First-principles data

PBE predicts that orthorhombic AlIn2P2Sb in Imm2, no. 44 has a volume of 27 Å³/atom.

PBEsol predicts that monoclinic ordered Ge0.8125Si0.1875 in Cm, no. 8 has a volume of 22 Å³/atom.

LDA gives MgZnF4 in Cmmm (-0.8% uniaxial strain along [010]) a volume of 11 Å³/atom.

PBE predicts that hexagonal C6Ta5 in P63/mcm, no. 193 has a volume of 12 Å³/atom.